Simulation summary

pyrite-type nickel diselenide (Pa-3), on the lattice of CuSe2
functional: vdW-DF-cx
DOS within ~0.4 eV of E_F: 0.676 states/eV per atom